| formula | symmetry | functional | result | lab value |
|---|---|---|---|---|
| AgTmTe₂ | P-3m1 | r2SCAN+rVV10 | D$_{calc}$ 7.93 g/cm3; energy relative to competing phases 8 meV per atom | AgTmTe2 (trigonal, CuScS2 type, P3m1): density 7.93 g/cm³ (X-ray) |
| Pd3Pb | Pm-3m | r2SCAN | D$_{calc}$ 12.95 g/cm3; atomisation energy per atom 4.10 eV per atom; total DOS at the Fermi energy 0.175 per eV per atom | density 13.32 g/cm³ (zvyagintsevite) |
| AlNaSeS | Cc | r2SCAN+rVV10 | D$_{calc}$ 2.81 g/cm3; energy relative to competing phases 2 meV per atom; atomisation energy per atom 3.97 eV per atom | - |
| BaOHI | R3m | r2SCAN | D$_{calc}$ 4.39 g/cm3; energy relative to competing phases 40 meV per atom; atomisation energy per atom 4.15 eV per atom | - |
| CdCl2·H2O | Pnma | r2SCAN+rVV10 | D$_{calc}$ 3.48 g/cm3; atomisation energy per atom 3.14 eV per atom | - |
| ZnCdGeSe$_4$ | I$\bar{4}$ | r2SCAN+rVV10 | D$_{calc}$ 5.36 g/cm3; energy relative to competing phases 20 meV per atom; atomisation energy per atom 3.11 eV per atom | - |
| MoTiBa$_2$O$_6$ | Fm$\bar{3}$m | r2SCAN | D$_{calc}$ 6.56 g/cm3; atomisation energy per atom 6.16 eV per atom; total DOS at the Fermi energy 0.254 per eV per atom | - |
| LaLiTe$_2$ | R$\bar{3}$m | r2SCAN+rVV10 | D$_{calc}$ 5.30 g/cm3; energy relative to competing phases 33 meV per atom; atomisation energy per atom 4.30 eV per atom | - |